First-principles data

formula & case & method & remark & outward kinetic energy left to the MoO once it has escaped (estimated after a recoil of 18.8 eV) [eV] & outward kinetic energy left to the MoO once it has escaped (estimated after a recoil of 20.48 eV) [eV] \\
\hline
monolayer MoS$_2$ containing O_S substitutional defects at 8.6 nm⁻² & recoil ejection of MoO from the surface, collective outward-normal kick to MoO including bridging ligands, 3 Mo-S, 2 Mo-O and 2 O-Mo surface bonds, Mo 1.63 Å below the highest atom, 1.40 nm² cell, 0 K & r2SCAN molecular dynamics & not checked against measurements & 1.49 & 3.84 \\